First-principles data

r2SCAN+rVV10 predicts that N₂AsF₅ (P1) has a CBM effective mass of 1.70 mₑ. r2SCAN+U gives ReURbO₆ (Imm2) a CBM effective mass of 0.65 mₑ. DFT-r2SCAN predicts that Cu₂Ba₃O₄F₂ (I4/mmm) has a CBM effective mass of 0.86 mₑ. DFT-r2SCAN gives MoGa₂O₆ (P4₂/mnm) a CBM effective mass of 0.74 mₑ.